Within DFT-PBEsol, BaAg2SiSe4 (I-42m) (ε_biax = +1.5% in the (001) plane, all other strains zero) (remark: without LO-TO splitting) is found to have a highest optical phonon frequency at Γ of 393 1/cm.

Within PET-OMAD-S (machine-learned potential), HfZrW2Ge2 (hafnium zirconium tungsten germanide) (I4mm) (at the lattice parameters of HfZrV2Ge2) (remark: without LO-TO splitting) is found to have a highest optical phonon frequency at Γ of 281 1/cm.

Within hybrid DFT (HSE06), RbOsF6 (rubidium osmium fluoride) (R-3m) (remark: without LO-TO splitting) is found to have a highest optical phonon frequency at Γ of 695 1/cm.

Hf2SnSSe5 (P3m1) (under uniaxial strain of +1.6% in the [11-20] direction) was studied in PET-OMAD-S+D3(BJ) (machine-learned potential) (remark: without LO-TO splitting), where its highest optical phonon frequency at Γ equals 291 1/cm.

Within DFT (r2SCAN), InGaAsP (P-4m2) (remark: without LO-TO splitting) is found to have a highest optical phonon frequency at Γ of 347 1/cm.

Within optB88-vdW, IrSi2 (iridium silicide) (Pnnm) (remark: without LO-TO splitting) is found to have a highest optical phonon frequency at Γ of 451 1/cm.

AgGa3As2S2 (P-4m2) was studied in PET-MAD-S 1.6 (machine-learned potential) (remark: without LO-TO splitting), where its highest optical phonon frequency at Γ equals 331 1/cm.

CaSr3S4 (calcium strontium sulfide) (P4/mmm) was studied in DFT-PBEsol (remark: without LO-TO splitting), where its highest optical phonon frequency at Γ equals 278 1/cm.

Within DFT (r2SCAN), SrCaHf2N4 (P4mm) (+1.6% biaxial strain in the (001) plane) (remark: without LO-TO splitting) is found to have a highest optical phonon frequency at Γ of 765 1/cm.

Na2HgSnCl6 (sodium mercury tin chloride) (R3) was studied in DFT-PBEsol (remark: without LO-TO splitting), where its highest optical phonon frequency at Γ equals 230 1/cm.

Sr2SiS4 (P2_1/m) was studied in SevenNet-l3i5 (machine-learned potential) (remark: without LO-TO splitting), where its highest optical phonon frequency at Γ equals 516 1/cm.

K2TiTeO6 (Fm-3m) (on the lattice of K2HfTeO6) was studied in DFT (r2SCAN) (remark: without LO-TO splitting), where its highest optical phonon frequency at Γ equals 723 1/cm.

Within SevenNet-0 (machine-learned potential), In2Ga2AsSb3 (Pmm2) (-1% biaxial strain in the (100) plane) (remark: without LO-TO splitting) is found to have a highest optical phonon frequency at Γ of 198 1/cm.

Within PET-MAD-S 1.6 (machine-learned potential), CsCl-type PdLi (Pm-3m) (remark: without LO-TO splitting) is found to have a highest optical phonon frequency at Γ of 379 1/cm.

Ti2SSe2Te (P3m1) was studied in rVV10 (remark: without LO-TO splitting), where its highest optical phonon frequency at Γ equals 334 1/cm.

K4H2ClBr (P2/m) (under 6 GPa pressure) was studied in DFT-PBEsol (remark: without LO-TO splitting), where its highest optical phonon frequency at Γ equals 829 1/cm.